formula; space group; case; functional; remark; result
TaSn3SSe7; Pm, monoclinic; -; HSE06+D3(BJ); -; formation energy -0.55 eV per atom
CoPtPdNi; I-4m2, tetragonal; (100) surface, film thickness 5.6 Å; PET-OMat-S (machine-learned potential); -; surface energy 1.96 J/m²
SrCa3Au2P2; Cm; -; HSE06; -; formation energy -0.91 eV per atom
MgCN2 (magnesium cyanamide); R-3m, rhombohedral; -; HSEsol; -; "computed widest gap near the Fermi level 4.978 eV; computed gap between filled and empty levels 4.978 eV"
Mg6Te5Se; C2/m, monoclinic; -; HSE12; -; "shear modulus (Hill average) 35.22 GPa; Young's modulus (Hill average) 86.50 GPa; highest zone-centre vibration of the computed cell 295.2 cm⁻¹; energy of mixing from MgSe and MgTe in the Fm-3m structure 14.58 meV/atom; Poisson's ratio (Hill average) 0.228; longitudinal speed of sound in a polycrystal 4.581 km/s"
BaPtZn; P-6m2; (11-20) surface, 8.8 Å film; r2SCAN; -; "mean distance to the nearest neighbour 2.742 Å; distance between the film's outermost nuclei 6.725 Å; shortest distance between two atoms 2.479 Å"
MnSb2Te4 (manganese antimony telluride); P-1, triclinic; point defect Cr_Mn (site 2 of 2), substituted fraction x = 1/4; r2SCAN; "not the ground state; doubtful: it includes the strain energy of another functional's geometry"; substitution energy 0.56 eV
Ca2Rh4NiB4; Fmmm, orthorhombic; point defect Hf_Ca, substituted fraction x = 1/8; TM; -; density of states within about 0.4 eV of the Fermi level 0.242 states/eV per atom
CsPdCl3; Ibam, orthorhombic; -; WC; -; computed band gap 1.45 eV
BaAgSi; P213; (001) surface, 13.6 Å film; PBEsol; -; computed band gap 0.00 eV
LuScInF7; Immm, orthorhombic; -; SevenNet-0 (machine-learned potential); -; "shear modulus (Hill average) 31.24 GPa; Young's modulus (Hill average) 81.73 GPa; highest zone-centre vibration of the computed cell 531.0 cm⁻¹; energy of mixing from Sc2InF7 and Lu2InF7 in the Cmmm structure -0.559 meV/atom; Poisson's ratio (Hill average) 0.308; longitudinal speed of sound in a polycrystal 4.787 km/s"
cubic zinc telluride; -; point defect Sc_Zn, substituted fraction x = 1/16; r2SCAN; -; "net spin moment of the cell 0.925 μB; largest spin moment on one atom 0.567 μB"
FrNiBr3; P63/mmc; neutral Br vacancy, 30-atom cell, from the pure elements; r2SCAN; -; formation energy 2.32 eV
CaY5Ru4; P4/mmm; (101) surface, 10.0 Å film; r2SCAN; -; density of states within about 0.2 eV of the Fermi level 0.870 states/eV per atom
Si2CGe; C2/m, monoclinic; (010) surface, film thickness 3.5 Å; LDA; -; computed band gap 0.00 eV
Mg8In3; C2/m, monoclinic; (110) surface, film thickness 8.1 Å; mBEEF; -; computed band gap 0.00 eV
Al25Te2P27; Cm, monoclinic; pair in the close arrangement; r2SCAN; -; shortest distance between the two Te atoms 3.104 Å
TiAl; R-3m; (0001) surface, 9.1 Å film; r2SCAN; -; "mean distance to the nearest neighbour 2.825 Å; distance between the film's outermost nuclei 6.853 Å; shortest distance between two atoms 2.788 Å"
Mn2Fe5; P-1, triclinic; (100) surface, film thickness 8.7 Å; r2SCAN; -; "density of states within about 0.2 eV of the Fermi level 0.742 states/eV per atom; spin polarisation near the Fermi level -59.35 %; largest spin moment on one atom 4.035 μB"
KZrTe2; -; film with its surfaces parallel to the (11-20) planes, ca. 8 Å thick, in the ordered crystal's own setting; vdW-DF-C09; -; density of states within about 0.2 eV of the Fermi level 0.580 states/eV per atom
LiCN; Pnma; (010) surface, 9.1 Å film; HSE06; -; surface energy 0.14 J/m²
Sb3Se4; R-3m, rhombohedral; -; optB86b-vdW; doubtful: it includes the strain energy of another functional's geometry; formation energy -0.19 eV per atom
Zr6Al2InN3; Cmcm, orthorhombic; -; SCAN+rVV10; -; density of states within about 0.4 eV of the Fermi level 0.373 states/eV per atom
ordered Sn0.0625Si0.9375; Cm, monoclinic; point defect Sn_Si^{0} (site 4 of 15), Sn-rich limit, 48-atom supercell; LDA; doubtful: it includes the strain energy of another functional's geometry; formation energy 0.42 eV
Mg8Au3Bi2; Cmmm; (010) surface, 14.6 Å film; r2SCAN; -; "mean distance to the nearest neighbour 2.772 Å; distance between the film's outermost nuclei 14.23 Å; shortest distance between two atoms 2.664 Å"
Ruddlesden-Popper Ba2SnO4; I4/mmm; As substituting for O (next to 1 Sn), 1 in 20; LDA; doubtful: it includes the strain energy of another functional's geometry; substitution energy 6.70 eV
YAu2; I4/mmm; (001) surface, 8.9 Å film; HSE06; -; computed band gap 0.00 eV
Ti4CoGe3; I4/mcm, tetragonal; (101) surface, film thickness 6.6 Å; r²SCAN+rVV10; doubtful: it includes the strain energy of another functional's geometry; surface energy 2.11 J/m²
SrTaF7; P2_1/m, monoclinic; point defect Se_F (site 3 of 5), substituted fraction x = 1/28; DD-r²SCANH; -; "computed gap between filled and empty levels 5.003 eV; net spin moment of the cell 1 μB; largest spin moment on one atom 0.685 μB"
CaAl2O4 (monocalcium aluminate); P2_1/m, monoclinic; point defect Zr_Ca, substituted fraction x = 1/4; LDA; -; "net spin moment of the cell 1.999 μB; largest spin moment on one atom 1.246 μB"
Sc2Te3 (scandium(III) telluride); Immm, orthorhombic; -; PBEsol; -; computed band gap 0.00 eV
HfSn2SiO8; I-4m2, tetragonal; point defect Al_Si, substituted fraction x = 1/4; HSE06; doubtful: it includes the strain energy of another functional's geometry; substitution energy 3.23 eV